{"formula": "monoclinic MnSbO2I", "sg": "P2_1/m", "xc": "DFT-PBEsol", "remark": "not the ground state", "average Mn-site bond length (4 nearest neighbors) [Å]": 2.144}
{"formula": "monoclinic MgMnSe2", "sg": "Cm", "xc": "DFT-r2SCAN", "remark": "not the ground state", "average Mn-site bond length (4 nearest neighbors) [Å]": 2.555}